Simulation summary

We ran PBEsol ΔSCF on r2SCAN geometries on a Bi substitutional on Zn (Bi(Zn)) in ZnO (zinc oxide) (charge +1, atom: Zn with 4 O at 1.94 to 2.00 Å, 3.3 Å from the defect) (remark: such values missed their lab check, which had only other elements) and found that its Zn 2p BE shift vs. pristine crystal is 0.49 eV.
We ran r2SCAN+rVV10 on dangling bond on a silicon atom with two Si and one O nearest neighbors, in the vicinity of the interface of the Si(001)/SiO₂/HfO₂ stack (0.6 Å into the Si from interface 1, the upper (001) face of Si against SiO2, total charge 0, reaction: Si-H + H′2 → Si-H′ + HH′) (remark: one path at one site in one model; more than one step, with one saddle converged; the same calculation in HSE06 missed its lab check) and found that its E_a,fwd is 1.76 eV and its reverse reaction barrier is 2.25 eV.
We ran RPBE-D3//r2SCAN+rVV10 on GaI₃ adsorbed on hydroxylated α-cristobalite SiO₂(101) with 4.9 single Si–OH groups per nm² (adsorbed as the whole molecule, 0.61 per square nanometre) (remark: the same calculation in r2SCAN+rVV10 missed its lab check; counts from the monomer, though the vapour can be largely dimers) and found that its E_slab+ads − E_slab − E_ads,free is -0.86 eV.
When interstitial O (Oᵢ) in beta-silicon nitride [P6₃/m, no. 176] (charge -1, spin 1/2, about Cs symmetry, nucleus: Si with 4 N at 1.72 to 1.74 Å, 2.82 Å from the atom with the most spin, mean of 2 alike) is calculated with r2SCAN on HSE06 geometries (remark: this charge is never the stable one; the isotropic part lacks core polarization), the isotropic hyperfine constant a(²⁹Si) is 3.23 MHz and the ²⁹Si anisotropic HFCC A_aniso (A∥ = A_iso + 2A_aniso) is -0.84 MHz.
We ran DD-r2SCAN on a Pt substitutional on Hf (Pt(Hf)) in HfZrO₄ (HZO) [Pc, no. 7] (total magnetic moment 1 μB for q = -5 and 0 μB for q = -6) (remark: it has rearranged away from the named sites; one charge is never the lowest (negative U); an unsure charge correction; the host also self-traps holes; such values missed their lab check) and found that its vertical emission energy for radiative hole capture at charge state -6 is 3.55 eV and its E_abs for hole photoemission to the valence band from q = -5 (vertical) is 5.72 eV.
When calcium on a ruthenium site at a coherent twin boundary (CTB) on (10-12) in Ru (ruthenium) [P6₃/mmc, no. 194] is calculated with r²SCAN (remark: not checked against measurements; the reference site may not be converged), the segregation energy at the smaller site in the fault plane (negative = bound) is 0.277 eV and the minimum segregation energy among sites near the fault, negative if attractive is -1.350 eV.
We ran r2SCAN with half a core hole on an O atom (neighbours Ga at 1.86 Å (which has 3 O), Zn at 1.93 Å (4 O), In at 2.15 Å (5 O); 2.1 Å from the defect) at an O vacancy (charge 0; the missing O was bonded to 3 Ga; nearest metals Ga at 1.7 Å, Ga at 1.9 Å, Ga at 2.4 Å, Ga at 2.8 Å and Zn at 3.3 Å) in melt-quenched amorphous InGaZnO₄ (quench rate 3 K/ps) (remark: such values missed their lab check; a learned potential made the glass) and found that its E_onset(with defect) − E_onset(without defect) for the same atom's O K-edge absorption is -0.57 eV and its O K-edge absorption centroid shift relative to the same atom without the defect is -0.21 eV.
We ran r2SCAN with spin–orbit coupling + Boltzmann transport with a constant mean free path on SrPtSi [P2₁3, no. 198] (cell and coordinates from the r²SCAN meta-GGA) (remark: the same calculation in r2SCAN missed its lab check) and found that its effective carrier density derived from the magnitude of the averaged Hall coefficient at 295 K is 0.571 ×10²² cm⁻³ and its Hall mobility per nm of mean free path at 295 K is 2.57 cm²/Vs.